hydroxylated (101) face of α-cristobalite SiO₂ with 4.9 OH nm⁻² present as single silanols, band of the symmetric Ge-O stretch of OH bonded to Ge (one mode per cell) at the reacting site before the step Ge-O-H* + Hf(NMe2)4 → Ge-O-Hf(NMe2)3* + HNMe2 (earlier: GeCl4 binds at O-H and loses Cl as HCl, then H2O replaces the grafted group's Cl with OH, releasing HCl (three times)), 1.6 nm² per periodic cell by rev-vdW-DF2 (remark: not checked against measurements; less sure, as it couples to atoms that were held) -> out-of-plane IR intensity per cell 1.2 km/mol